First-principles data

InGaNBi (space group P3m1, #156) by HSE06 => elastic constant C33 52.11 GPa, elastic constant C44 3.01 GPa, Poisson's ratio (Hill average) 0.323
In3BP4 (space group P-4m2, #115) by GFN1-xTB (tight binding) => shear modulus (Hill average) 25.96 GPa, Young's modulus (Hill average) 70.40 GPa, elastic constant C11 112.5 GPa, elastic constant C12 53.66 GPa, elastic constant C13 69.73 GPa, elastic constant C33 129.7 GPa
TiIrAgGa (space group F-43m) by PBEsol => density of states within about 0.2 eV of the Fermi level 0.845 states/eV per atom, mean Fermi velocity 2.843 10⁵ m/s, shear modulus (Hill average) 24.43 GPa, Young's modulus (Hill average) 70.22 GPa, elastic constant C11 189.1 GPa, elastic constant C12 184.3 GPa
Rb4Li4Te3Se (space group I4mm, #107) by PBEsol (remark: doubtful) => hole mass (harmonic mean over directions) 0.773 m_e
SnGeAs2 (space group I-42d) by HISS (remark: doubtful: it relaxed to a cell whose proportions differ from the given one's by over 8%) => density of states within about 0.2 eV of the Fermi level 0.102 states/eV per atom
CaLaCuGa (space group F-43m) by PBEsol => lowest optical phonon at the zone centre (negative if imaginary) 72.10 cm⁻¹, electron-phonon coupling constant λ 0.641, electrons' mean free path at 300 K 3.712 nm
CdGa4P4S (space group R3m, #160) by r2SCAN => calculated band gap 1.91 eV
HfSiGe2O8 (space group Cmmm, #65) by r2SCAN => electron effective mass 0.36 m_e
Cd3Au3Ag2 (space group C2/m) by HSE06 => formation energy -0.16 eV/atom
BaCo2Si2 (space group I4/mmm) by PBEsol => density of states within about 0.2 eV of the Fermi level 0.368 states/eV per atom, shear modulus (Hill average) 51.33 GPa, Young's modulus (Hill average) 126.2 GPa, elastic constant C11 164.2 GPa, elastic constant C12 60.61 GPa, elastic constant C13 54.28 GPa
zinc indium aluminum oxide (ZnInAlO4) (space group Imma, #74) by PET-MAD-S 1.6 (machine-learned potential) => shear modulus (Hill average) 81.50 GPa, Young's modulus (Hill average) 211.4 GPa, Poisson's ratio (Hill average) 0.297, longitudinal speed of sound in a polycrystal 6.955 km/s, transverse speed of sound in a polycrystal 3.740 km/s, elastic Debye temperature 558.3 K
K2Na2OSe (space group P4mm, #99) by r2SCAN => highest zone-centre vibration of the computed cell 287.5 cm⁻¹